Relaxed structures from a DFT study of these cases:
- N on O's site with added H near the interface of amorphous Al2O3 on amorphous InGaZnO4
- N on O's site near the interface of amorphous Al2O3 on amorphous InGaZnO4

They can include metastable forms and reference structures, such as a clean host or a free molecule. Learned potentials proposed many of the starting structures, and made any amorphous part.

A periodic cell (Al52Ga20HIn20NO157Zn20, charge +1, net moment 1 μB), relaxed in r2SCAN:
271
Lattice="11 0 0 0 11 0 0 0 25.6374" pbc="T T T"
O 7.568 9.481 0.221
O 0.274 9.912 0.235
Ga 8.294 3.758 0.319
In 2.568 3.945 0.498
Zn 6.952 0.255 0.699
Zn 3.552 0.539 0.686
O 5.692 7.185 0.654
Ga 5.684 5.299 1.077
O 8.958 5.337 1.097
In 3.568 7.512 1.086
O 1.383 7.717 1.139
In 9.405 9.09 1.051
O 5.841 3.229 1.178
In 10.942 6.14 1.17
O 3.83 5.383 1.324
O 9.082 2.669 1.612
Zn 10.986 2.892 1.642
O 3.328 9.819 1.61
O 0.398 0.966 1.74
O 3.079 2.199 1.654
Zn 1.45 9.643 1.845
O 0.926 4.475 2.182
O 5.809 0.293 2.361
O 9.625 7.551 2.536
O 8.769 10.613 2.45
Ga 5.775 2.126 2.581
O 6.376 5.56 2.868
Zn 8.429 5.823 2.951
Ga 10.343 0.311 3.082
O 4.272 7.701 3.099
Ga 2.822 2.029 3.45
Zn 8.839 2.888 3.509
O 0.376 9.736 3.497
In 4.241 9.886 3.508
O 1.019 6.715 3.721
O 7.141 2.109 3.83
O 4.574 2.694 3.902
Zn 4.958 4.705 3.966
Ga 1.315 4.873 3.982
Ga 10.708 7.99 3.975
In 7.343 10.931 4.121
O 2.888 0.375 4.202
O 9.341 4.564 4.257
Zn 2.84 7.124 4.269
In 6.004 7.327 4.295
O 1.602 3.011 4.364
O 10.084 1.474 4.485
O 5.996 9.394 4.478
O 3.183 5.196 4.584
O 7.901 6.902 4.996
Zn 1.56 10.198 5.048
O 2.913 8.836 5.132
Ga 5.702 2.449 5.507
O 6.146 4.26 5.536
O 8.729 10.07 5.466
Zn 0.115 2.956 5.671
O 10.621 8.147 5.778
O 6.568 0.916 5.947
O 0.835 4.918 5.92
In 8.256 4.995 5.954
O 5.032 6.838 6.136
In 2.779 4.088 6.418
In 9.726 0.557 6.47
O 4.137 2.384 6.615
In 8.62 8.246 6.568
Zn 0.259 6.553 6.728
O 0.777 10.762 6.741
In 3.837 8.302 6.932
O 9.716 2.635 7.039
Zn 2.736 0.953 7.066
O 1.492 2.539 7.185
O 4.115 10.412 7.29
Zn 5.643 5.399 7.36
O 9.376 6.321 7.376
O 1.692 7.701 7.625
In 6.324 10.842 7.667
O 7.416 4.432 7.793
O 7.012 8.834 7.792
Ga 0.766 9.314 7.909
O 8.411 0.422 8.142
O 3.982 4.548 8.101
In 8.065 2.555 8.519
Ga 4.378 2.711 8.584
O 6.05 1.894 8.671
O 10.085 9.076 8.686
In 0.226 3.05 8.793
Zn 8.55 5.515 8.997
O 4.149 8.339 9.04
O 3.287 1.17 9.1
Ga 3.834 10.239 9.194
O 5.902 6.125 9.265
O 1.916 9.78 9.358
O 10.902 1.155 9.622
Zn 2.188 7.63 9.587
In 6.256 8.168 9.627
O 9.421 3.814 9.653
O 5.647 10.405 9.81
O 1.637 3.925 10.032
In 9.335 10.899 9.988
Zn 1.621 0.544 10.114
Ga 4.567 5.287 10.203
O 8.273 7.052 10.207
Ga 9.931 7.903 10.176
O 4.469 3.424 10.403
O 0.438 6.941 10.419
Zn 6.098 1.26 10.568
O 8.05 1.489 10.587
O 3.142 6.423 10.743
Ga 2.818 3.038 11.221
O 9.661 9.344 11.361
In 1.122 5.346 11.634
O 2.19 1.397 11.709
In 9.23 2.8 11.69
Zn 7.358 6.15 11.754
Ga 4.195 7.501 11.937
O 5.876 8.459 11.898
O 3.367 9.342 11.854
O 5.372 5.876 11.951
O 5.213 1.287 12.252
O 10.955 3.654 12.299
O 8.14 4.533 12.372
Zn 4.922 10.39 12.396
O 2.75 4.262 12.576
O 10.134 1.035 12.771
Ga 0.956 1.227 13.048
Ga 9.785 8.91 13.153
O 8.27 7.659 13.261
Ga 2.27 9.063 13.343
Zn 4.26 4.953 13.432
O 3.281 7.292 13.502
O 0.523 8.243 13.487
Ga 5.934 2.182 13.653
O 7.795 2.191 13.71
O 0.472 5.624 13.691
Ga 6.648 8.455 13.664
O 1.564 10.723 13.911
Al 7.93 4.032 14.036
O 6.226 10.195 13.997
Al 0.118 3.957 14.09
N 5.958 4.097 14.091
H 8.048 6.506 14.184
O 1.039 2.471 14.351
O 9.505 9.915 14.638
Al 0.591 6.963 14.746
In 9.325 1.056 14.771
O 9.491 3.674 14.867
O 7.822 5.793 14.913
O 5.801 7.545 15.13
O 3.142 9.201 15.094
O 5.348 1.496 15.316
Al 3.642 7.483 15.334
O 4.132 5.712 15.411
Al 5.9 5.634 15.606
Al 2.006 10.439 15.647
Al 6.188 10.944 15.599
O 3.113 3.404 15.832
O 1.98 6.76 15.761
O 10.235 7.265 15.82
Al 1.465 2.494 16.093
O 0.701 4.235 16.087
Al 2.485 5.043 16.11
O 7.82 0.318 16.175
Al 9.868 9.032 16.167
O 2.35 0.994 16.308
Al 4.62 2.743 16.408
Al 8.671 6.586 16.388
O 8.203 8.351 16.434
O 0.53 9.704 16.38
O 10.596 1.818 16.504
O 5.856 4.073 16.631
Al 9.876 3.503 16.689
O 5.535 9.749 16.719
Al 6.502 8.217 16.869
O 8.952 5.03 17.189
O 6.805 6.361 17.213
O 8.108 2.731 17.274
O 4.018 7.656 17.292
Al 7.311 4.235 17.621
O 2.789 10.156 17.707
Al 7.91 1.074 17.772
O 4.365 1.954 17.939
O 2.559 5.194 17.878
Al 4.252 9.304 17.856
O 1.59 2.561 18.064
Al 1.055 9.58 18.083
Al 2.69 1.046 18.157
Al 2.784 6.864 18.336
O 10.358 3.471 18.514
O 1.414 7.931 18.545
O 10.22 9.081 18.503
O 6.494 0.464 18.64
Al 10.915 1.744 18.626
O 9.345 0.754 18.741
Al 1.191 4.277 18.653
O 6.662 8.434 18.674
O 0.913 0.189 18.838
O 0.139 5.719 18.862
Al 7.189 6.744 19.108
O 8.951 6.817 19.141
Al 9.484 5.011 19.18
Al 10.735 7.416 19.218
O 7.447 4.74 19.303
Al 5.161 1.488 19.485
O 4.558 9.335 19.65
Al 9.502 10.252 19.648
Al 6.386 9.92 19.799
O 3.388 0.882 19.885
O 3.473 6.725 19.958
O 5.956 6.368 20.334
O 0.457 1.899 20.444
O 1.878 4.229 20.359
O 6.021 2.787 20.456
O 8.012 10.08 20.485
Al 0.975 0.188 20.728
Al 6.151 4.608 20.8
Al 4.85 7.744 20.757
O 2.075 9.755 20.846
O 5.607 0.333 20.888
O 9.742 4.743 20.921
O 0.096 7.473 20.96
Al 3.769 10.462 20.957
Al 2.949 5.463 21.069
O 10.451 10.349 21.084
Al 1.286 2.986 21.488
O 6.207 8.751 21.465
O 4.38 4.555 21.634
Al 6.615 1.649 21.835
Al 0.042 5.793 21.797
Al 1.659 8.17 21.767
O 3.611 8.239 22.012
O 1.809 6.279 22.146
Al 7.595 9.598 22.142
O 8.28 2.339 22.26
O 7.192 4.85 22.303
Al 8.884 4.198 22.394
O 1.002 0.459 22.54
O 2.681 2.457 22.515
O 0.389 3.964 22.625
O 3.876 10.937 22.76
Al 4.142 3.359 22.925
Al 10.607 10.235 22.88
O 6.998 0.09 23.01
O 9.064 9.072 23
O 5.612 2.389 23.131
O 9.78 5.945 23.081
Al 2.471 0.848 23.316
O 0.763 8.843 23.27
O 5.023 6.432 23.586
Al 4.144 7.904 23.64
Al 6.578 5.754 23.712
Al 9.275 7.458 23.775
Al 5.357 10.828 23.752
Al 8.714 1.729 23.887
O 10.003 0.532 24.192
O 9.31 3.55 24.22
O 7.575 7.162 24.2
O 5.359 9.12 24.249
Al 0.098 3.937 24.334
O 4.059 3.472 24.691
O 2.827 8.044 24.772
O 2.15 0.53 24.976
Al 5.715 2.643 25.029
Al 1.043 8.389 25.015
O 6.689 4.605 25.099
O 5.2 0.808 25.239
O 7.503 1.952 25.188
O 0.993 5.154 25.211
O 10.266 7.66 25.235
Al 6.554 8.221 25.207
O 0.591 2.579 25.345
Al 0.443 0.745 25.507

A periodic cell (Al52Ga20HIn20NO157Zn20, charge +1, net moment 1 μB), relaxed in r2SCAN:
271
Lattice="11 0 0 0 11 0 0 0 25.6374" pbc="T T T"
O 7.572 9.489 0.223
O 0.276 9.921 0.243
Ga 8.297 3.762 0.318
In 2.572 3.955 0.502
Zn 6.951 0.261 0.691
Zn 3.55 0.545 0.685
O 5.699 7.195 0.659
Ga 5.69 5.309 1.077
O 8.967 5.34 1.095
In 3.574 7.521 1.085
O 1.389 7.726 1.141
In 9.408 9.095 1.052
O 5.848 3.237 1.177
In 10.948 6.149 1.173
O 3.837 5.392 1.328
O 9.084 2.672 1.612
Zn 10.988 2.901 1.643
O 3.335 9.825 1.61
O 0.406 0.976 1.744
O 3.086 2.206 1.651
Zn 1.457 9.649 1.847
O 0.93 4.48 2.185
O 5.819 0.294 2.36
O 9.635 7.555 2.538
O 8.78 10.615 2.456
Ga 5.783 2.127 2.574
O 6.389 5.569 2.865
Zn 8.44 5.828 2.947
Ga 10.354 0.315 3.082
O 4.286 7.71 3.097
Ga 2.836 2.032 3.445
Zn 8.843 2.893 3.508
O 0.385 9.741 3.5
In 4.255 9.891 3.504
O 1.031 6.721 3.721
O 7.147 2.109 3.827
O 4.587 2.698 3.896
Zn 4.972 4.71 3.958
Ga 1.326 4.879 3.98
Ga 10.719 7.994 3.978
In 7.359 10.931 4.122
O 2.902 0.379 4.199
O 9.353 4.567 4.254
Zn 2.854 7.13 4.266
In 6.021 7.336 4.29
O 1.622 3.016 4.363
O 10.092 1.479 4.483
O 6.005 9.404 4.487
O 3.195 5.201 4.573
O 7.92 6.914 4.992
Zn 1.576 10.202 5.042
O 2.928 8.841 5.131
Ga 5.729 2.447 5.494
O 6.163 4.262 5.523
O 8.744 10.066 5.469
Zn 0.127 2.954 5.659
O 10.644 8.144 5.783
O 0.848 4.912 5.918
In 8.264 5.009 5.946
O 6.617 0.928 5.957
O 5.05 6.838 6.126
In 2.801 4.071 6.392
In 9.744 0.553 6.463
O 4.162 2.362 6.595
In 8.647 8.245 6.58
Zn 0.274 6.544 6.732
O 0.793 10.763 6.735
In 3.853 8.295 6.928
O 9.742 2.628 7.038
Zn 2.765 0.943 7.057
O 1.515 2.527 7.17
O 4.14 10.404 7.289
Zn 5.643 5.397 7.352
O 9.385 6.316 7.379
O 1.72 7.687 7.622
In 6.342 10.827 7.655
O 7.421 4.429 7.779
O 7.036 8.826 7.8
Ga 0.794 9.3 7.888
O 8.432 0.432 8.149
O 3.997 4.529 8.065
In 8.078 2.558 8.489
Ga 4.399 2.717 8.564
O 6.072 1.891 8.66
O 10.108 9.07 8.653
In 0.261 3.069 8.768
Zn 8.503 5.539 9
O 4.165 8.329 9.037
O 3.316 1.174 9.095
Ga 3.85 10.231 9.193
O 5.939 6.118 9.253
O 1.932 9.795 9.335
O 9.432 3.825 9.616
Zn 2.241 7.613 9.588
In 6.278 8.159 9.641
O 10.906 1.215 9.68
O 5.673 10.385 9.794
O 1.669 3.929 10.024
In 9.361 10.909 9.974
Zn 1.636 0.554 10.094
O 8.319 7.067 10.223
Ga 9.984 7.91 10.157
Ga 4.672 5.279 10.277
O 4.513 3.417 10.398
O 0.489 6.941 10.41
Zn 6.087 1.255 10.535
O 8.056 1.474 10.65
O 3.2 6.395 10.75
Ga 2.85 3.038 11.21
O 9.755 9.376 11.323
In 9.319 2.861 11.592
In 1.199 5.357 11.64
O 2.198 1.405 11.697
O 3.357 9.312 11.812
Zn 7.506 6.27 11.906
O 5.888 8.455 11.937
O 5.451 5.888 11.986
Ga 4.219 7.478 11.96
O 5.155 1.169 12.192
O 0.024 3.648 12.28
O 8.16 4.496 12.358
Zn 4.968 10.279 12.361
O 2.823 4.255 12.578
H 7.849 1.04 12.807
O 10.123 1.07 12.777
Ga 0.956 1.238 13.021
Ga 9.799 8.921 13.118
O 8.302 7.739 13.184
Ga 2.28 9.082 13.322
Zn 4.384 4.876 13.437
O 0.54 8.252 13.442
O 3.273 7.318 13.502
O 7.693 1.623 13.566
Ga 5.825 1.996 13.643
O 0.441 5.61 13.662
Ga 6.694 8.418 13.747
N 5.995 3.83 13.947
O 1.547 10.732 13.903
O 6.217 10.157 14.049
Al 0.07 3.945 14.082
Al 7.851 4.265 14.05
O 0.979 2.45 14.36
O 9.51 9.911 14.621
Al 0.606 6.967 14.684
In 9.422 1.026 14.837
O 9.359 3.587 14.795
O 7.552 5.704 15.025
O 3.127 9.216 15.095
O 5.749 7.608 15.219
Al 3.651 7.5 15.318
O 5.314 1.451 15.367
O 4.15 5.697 15.358
Al 1.983 10.441 15.645
Al 6.207 10.926 15.643
O 1.979 6.755 15.719
O 10.22 7.257 15.716
O 3.078 3.406 15.827
Al 5.867 5.744 15.795
O 0.623 4.239 16.027
Al 1.426 2.505 16.096
Al 2.468 5.051 16.077
Al 9.855 9.003 16.131
O 7.842 0.32 16.213
Al 8.642 6.555 16.175
O 2.299 1 16.315
Al 4.595 2.753 16.421
O 8.192 8.31 16.399
O 0.499 9.702 16.381
O 10.563 1.842 16.517
Al 9.817 3.527 16.69
O 5.805 4.093 16.658
O 5.535 9.766 16.787
Al 6.516 8.248 16.939
O 8.935 5.097 17.166
O 8.085 2.774 17.265
O 6.705 6.398 17.339
O 3.974 7.659 17.294
Al 7.292 4.29 17.614
O 2.755 10.165 17.708
Al 7.899 1.118 17.792
O 2.514 5.207 17.847
Al 4.211 9.307 17.86
O 4.319 1.969 17.951
O 1.555 2.587 18.06
Al 1.018 9.591 18.09
Al 2.655 1.055 18.161
Al 2.748 6.87 18.34
O 10.326 3.5 18.508
O 10.195 9.096 18.531
O 1.385 7.943 18.55
O 6.482 0.514 18.656
Al 10.894 1.776 18.653
Al 1.168 4.298 18.667
O 6.723 8.489 18.721
O 0.891 0.211 18.838
O 9.33 0.793 18.765
O 0.124 5.737 18.884
Al 7.203 6.779 19.149
Al 9.465 5.035 19.214
O 7.461 4.741 19.315
O 8.948 6.828 19.27
Al 10.71 7.432 19.256
Al 5.132 1.511 19.492
O 4.553 9.342 19.647
Al 9.483 10.281 19.663
Al 6.38 9.959 19.814
O 3.356 0.89 19.893
O 3.464 6.731 19.952
O 5.952 6.383 20.35
O 1.883 4.242 20.359
O 0.453 1.92 20.452
O 6.003 2.801 20.464
O 7.998 10.151 20.518
Al 0.975 0.202 20.73
Al 6.152 4.62 20.801
Al 4.846 7.759 20.756
O 5.578 0.35 20.894
O 9.762 4.722 20.944
O 2.067 9.761 20.85
O 0.104 7.48 20.989
Al 3.759 10.47 20.961
Al 2.952 5.477 21.076
O 10.45 10.364 21.088
Al 1.296 3 21.494
O 6.203 8.772 21.471
O 4.381 4.571 21.642
Al 6.606 1.658 21.837
Al 0.052 5.793 21.818
Al 1.659 8.179 21.778
O 3.611 8.248 22.013
O 1.82 6.288 22.161
Al 7.59 9.613 22.154
O 8.271 2.345 22.262
O 7.191 4.86 22.306
Al 8.876 4.2 22.401
O 1.001 0.476 22.541
O 2.692 2.462 22.513
O 0.426 3.983 22.642
O 3.868 10.937 22.769
Al 4.144 3.373 22.929
Al 10.607 10.246 22.883
O 6.989 0.103 23.019
O 9.063 9.083 23.003
O 5.612 2.401 23.137
O 9.783 5.949 23.094
Al 2.47 0.858 23.319
O 0.766 8.861 23.279
O 5.024 6.442 23.599
Al 4.144 7.913 23.642
Al 6.579 5.765 23.714
Al 9.278 7.467 23.776
Al 5.35 10.836 23.756
Al 8.711 1.732 23.886
O 10.002 0.539 24.195
O 9.314 3.552 24.216
O 7.578 7.172 24.2
Al 0.101 3.947 24.341
O 5.359 9.128 24.256
O 4.061 3.485 24.695
O 2.829 8.054 24.774
O 2.148 0.538 24.977
Al 5.715 2.652 25.03
Al 1.045 8.4 25.019
O 6.694 4.615 25.1
O 5.198 0.818 25.242
O 7.504 1.96 25.19
O 0.997 5.163 25.22
O 10.269 7.669 25.238
Al 6.557 8.23 25.209
O 0.59 2.587 25.35
Al 0.443 0.754 25.511

A periodic cell (Al52Ga20HIn20NO157Zn20, charge +1, net moment 1 μB), relaxed in r2SCAN:
271
Lattice="11 0 0 0 11 0 0 0 25.6374" pbc="T T T"
O 7.575 9.484 0.222
O 0.28 9.916 0.232
Ga 8.294 3.755 0.308
In 2.57 3.95 0.492
O 5.693 7.182 0.632
Zn 6.956 0.258 0.69
Zn 3.555 0.543 0.682
Ga 5.688 5.301 1.073
O 8.96 5.334 1.085
In 3.573 7.515 1.076
O 1.389 7.719 1.13
In 9.412 9.091 1.051
O 5.853 3.233 1.172
In 10.944 6.144 1.171
O 3.834 5.386 1.316
O 3.085 2.207 1.642
O 9.081 2.667 1.604
Zn 10.985 2.896 1.634
O 3.339 9.814 1.593
O 0.404 0.972 1.735
Zn 1.461 9.645 1.839
O 0.924 4.475 2.181
O 5.817 0.289 2.352
O 9.633 7.546 2.536
O 8.782 10.61 2.452
Ga 5.787 2.123 2.571
O 6.386 5.566 2.861
Zn 8.436 5.818 2.943
Ga 10.357 0.309 3.077
O 4.289 7.704 3.088
Ga 2.833 2.03 3.437
Zn 8.842 2.889 3.502
O 0.388 9.734 3.493
In 4.261 9.886 3.488
O 1.036 6.724 3.71
O 7.151 2.097 3.821
O 4.585 2.691 3.888
Zn 4.973 4.703 3.963
Ga 1.33 4.881 3.972
Ga 10.719 7.989 3.976
In 7.36 10.925 4.121
O 2.895 0.367 4.162
O 9.341 4.562 4.254
Zn 2.857 7.131 4.264
In 6.018 7.329 4.294
O 1.627 3.017 4.364
O 10.097 1.476 4.477
O 6.008 9.396 4.476
O 3.196 5.203 4.569
O 7.914 6.909 5.002
Zn 1.584 10.199 5.035
O 2.94 8.842 5.129
Ga 5.709 2.435 5.494
O 6.158 4.246 5.523
O 8.748 10.062 5.467
Zn 0.112 2.965 5.651
O 10.641 8.138 5.78
O 6.583 0.907 5.941
O 0.839 4.917 5.903
In 8.255 5.001 5.952
O 5.058 6.843 6.141
In 2.782 4.062 6.384
In 9.75 0.554 6.458
O 4.136 2.345 6.588
In 8.643 8.244 6.584
Zn 0.271 6.543 6.733
O 0.805 10.757 6.733
In 3.859 8.305 6.931
O 9.714 2.636 7.022
Zn 2.727 0.947 7.086
O 1.483 2.528 7.168
O 4.126 10.416 7.308
Zn 5.634 5.402 7.373
O 9.384 6.313 7.386
O 1.726 7.692 7.618
In 6.332 10.832 7.661
O 7.405 4.44 7.787
O 7.035 8.831 7.82
Ga 0.796 9.3 7.894
O 3.986 4.525 8.04
O 8.419 0.424 8.121
In 8.064 2.556 8.486
Ga 4.396 2.725 8.543
O 6.058 1.883 8.646
O 10.103 9.064 8.643
In 0.221 3.052 8.776
Zn 8.516 5.523 9.012
O 4.174 8.339 9.042
O 3.299 1.193 9.125
Ga 3.85 10.243 9.209
O 5.928 6.113 9.291
O 1.937 9.781 9.352
O 10.907 1.158 9.608
O 9.404 3.805 9.631
Zn 2.263 7.621 9.577
In 6.28 8.154 9.655
O 5.657 10.404 9.834
In 9.339 10.896 9.948
O 1.679 3.909 9.974
Zn 1.612 0.528 10.121
Ga 9.978 7.907 10.149
O 8.321 7.054 10.238
Ga 4.688 5.28 10.341
O 4.53 3.418 10.383
O 0.496 6.951 10.381
Zn 6.09 1.283 10.548
O 8.048 1.468 10.584
O 3.209 6.42 10.773
Ga 2.855 2.996 11.14
O 9.762 9.379 11.316
In 1.222 5.36 11.558
O 2.179 1.398 11.711
In 9.195 2.811 11.661
Zn 7.538 6.237 11.942
O 5.913 8.452 11.929
O 3.413 9.351 11.866
Ga 4.231 7.499 11.999
O 5.427 5.885 12.053
O 10.921 3.738 12.167
O 5.254 1.247 12.258
O 8.068 4.467 12.401
Zn 5.038 10.34 12.357
O 2.783 4.217 12.499
O 10.153 1.12 12.811
Ga 0.98 1.277 13.084
Ga 9.822 8.929 13.11
O 8.349 7.712 13.191
Ga 2.309 9.132 13.343
Zn 4.233 4.878 13.447
O 0.579 8.278 13.415
O 3.271 7.314 13.537
Ga 5.95 2.121 13.675
O 0.655 5.593 13.681
Ga 6.747 8.431 13.702
O 7.803 2.197 13.835
Al 0.064 3.982 13.907
O 6.305 10.172 14.02
O 1.565 10.771 13.952
N 5.851 3.994 14.142
Al 7.896 4.041 14.1
O 1.031 2.591 14.349
O 9.492 9.907 14.613
Al 0.686 6.993 14.653
In 9.334 1.035 14.797
O 9.552 3.837 14.845
O 7.627 5.584 15.031
O 5.796 7.555 15.133
O 3.142 9.23 15.112
O 5.329 1.41 15.336
O 4.13 5.712 15.434
Al 3.643 7.503 15.355
Al 5.899 5.692 15.506
O 10.267 7.273 15.637
Al 6.237 10.889 15.628
Al 2.002 10.455 15.69
O 3.053 3.421 15.83
O 1.979 6.785 15.789
Al 1.385 2.523 16.122
Al 2.463 5.07 16.132
Al 8.74 6.502 16.075
Al 9.848 8.994 16.117
O 7.847 0.307 16.224
O 2.356 1.045 16.305
O 10.552 1.873 16.442
Al 4.398 2.492 16.383
O 0.717 4.27 16.384
O 8.2 8.209 16.39
O 0.494 9.713 16.381
Al 9.873 3.587 16.683
O 5.561 9.709 16.741
O 5.58 3.989 16.907
Al 6.499 8.136 16.903
O 8.007 2.847 17.157
O 8.975 5.148 17.208
O 6.614 6.254 17.297
O 3.995 7.68 17.295
H 4.918 4.511 17.401
Al 7.299 4.4 17.596
O 2.743 10.164 17.686
Al 7.878 1.183 17.765
Al 4.229 9.328 17.84
O 2.651 5.209 17.899
O 4.26 1.86 17.981
O 1.537 2.535 18.109
Al 0.995 9.574 18.091
Al 2.603 1.016 18.229
Al 2.771 6.896 18.353
O 10.273 3.475 18.526
Al 1.16 4.313 18.536
O 10.183 9.088 18.519
O 6.475 0.514 18.63
O 1.383 7.938 18.553
O 9.311 0.822 18.743
Al 10.879 1.791 18.717
O 6.706 8.426 18.681
O 0.871 0.194 18.847
O 0.125 5.738 18.853
Al 9.475 5.029 19.224
Al 7.204 6.746 19.159
O 7.465 4.732 19.321
O 8.943 6.82 19.32
Al 10.699 7.421 19.261
Al 5.114 1.465 19.515
O 4.559 9.339 19.623
Al 9.481 10.299 19.639
Al 6.383 9.931 19.782
O 3.316 0.846 19.955
O 3.465 6.756 19.971
O 1.858 4.252 20.31
O 5.939 6.352 20.341
O 0.436 1.897 20.488
O 5.99 2.778 20.454
O 7.996 10.135 20.482
Al 0.981 0.182 20.747
Al 6.144 4.596 20.803
Al 4.858 7.743 20.755
O 2.041 9.72 20.832
O 5.587 0.318 20.887
O 9.774 4.705 20.95
Al 2.942 5.46 21.045
O 0.105 7.457 20.988
Al 3.744 10.398 20.993
O 10.435 10.366 21.079
O 6.225 8.745 21.437
Al 1.302 3.019 21.463
O 4.367 4.547 21.619
Al 6.606 1.639 21.83
Al 0.064 5.776 21.822
Al 1.651 8.16 21.771
O 3.637 8.313 21.999
Al 7.596 9.605 22.128
O 8.266 2.336 22.25
O 1.844 6.291 22.154
O 7.184 4.849 22.3
Al 8.868 4.195 22.396
O 2.68 2.454 22.496
O 1.012 0.426 22.55
O 0.461 3.999 22.638
O 3.872 10.936 22.777
Al 4.136 3.357 22.916
Al 10.601 10.228 22.877
O 6.993 0.091 23.004
O 9.059 9.072 22.99
O 5.606 2.386 23.125
O 9.787 5.939 23.093
Al 2.471 0.858 23.317
O 0.753 8.832 23.271
O 5.021 6.45 23.541
Al 4.149 7.924 23.629
Al 6.571 5.764 23.702
Al 9.278 7.459 23.77
Al 5.357 10.837 23.756
Al 8.714 1.727 23.873
O 10.001 0.531 24.185
O 9.319 3.545 24.197
O 7.576 7.164 24.191
O 5.37 9.127 24.247
Al 0.103 3.948 24.331
O 4.058 3.478 24.681
O 2.831 8.05 24.759
O 2.152 0.547 24.978
Al 5.716 2.652 25.02
Al 1.045 8.39 25.012
O 6.684 4.608 25.084
O 5.206 0.817 25.241
O 7.507 1.96 25.177
O 0.995 5.162 25.217
O 10.262 7.664 25.236
Al 6.564 8.227 25.202
O 0.584 2.585 25.34
Al 0.444 0.75 25.502
